First-principles data

Formula	Space group	Case	Functional	Remark	Highest phonon wavenumber at q = 0 (without LO–TO splitting) [cm^-1]
ZnSrSeO$_5$	C2/c	-	HSE06	without LO-TO splitting	779
NbNi2Si2	I4/mmm	-	LDA	without LO-TO splitting	561
TiWAlC (titanium tungsten aluminum carbide)	P-3m1	-	PET-MAD-S 1.6 (machine-learned potential)	without LO-TO splitting	631
CaYC4	Cmmm	+3% uniaxial strain along [001]	PBEsol	without LO-TO splitting	1777
GaTa$_2$C MAX phase	P6$_3$/mmc	uniaxial strain ε = +1.2% along [1-100]	PBEsol	without LO-TO splitting	688
Co$_4$Rh intermetallic	I4/m	under biaxial strain of +1% in the (001) plane	PBEsol	without LO-TO splitting	242
Na3HF2	P-3m1	-	PBEsol	without LO-TO splitting	871
YSc3Al4Pb4	Cm	on the lattice of YSc3Al4Ge4	r2SCAN	without LO-TO splitting	366
CdSiP$_2$	I-42d	uniaxial strain ε = +1.5% along [100]	N12	without LO-TO splitting	487
In6P5As	P-4m2	-	PET-OMAD-S (machine-learned potential)	without LO-TO splitting	325
YInSc2Al2N6	Cm	-	PBEsol	without LO-TO splitting	666
ScAl$_3$N$_4$ (scandium aluminum nitride)	Amm2	under biaxial strain of -1% in the (010) plane	r2SCAN	without LO-TO splitting	750
CuHg2InSe4	I-4	-	PBEsol	without LO-TO splitting	209
AlGa$_2$B$_2$N$_5$	R3m	-	PET-OMAD-S (machine-learned potential)	without LO-TO splitting	1148
Zr$_2$TaCN$_2$	I4mm	-	PET-OMAD-S (machine-learned potential)	without LO-TO splitting	626
ZrSi2	Cmcm	+3% uniaxial strain along [100]	PET-OMat-S (machine-learned potential)	without LO-TO splitting	411